Task: estimate the rev-vdW-DF2 result for the reaction Hf(CH3)(NH2)Cp2* + H* → Hf(NH2)Cp2* + CH4* on Hf/N-terminated HfN(100).
Answer: Hf-C distance in the transition state (breaking bond) 2.81 Å, C-H distance in the transition state (forming bond) 1.37 Å, magnitude of the transition state's imaginary frequency (rigid slab) 985 cm-1, net Bader charge on the adsorbate in the transition state -0.60 e and zero-point correction to the forward barrier 0.08 eV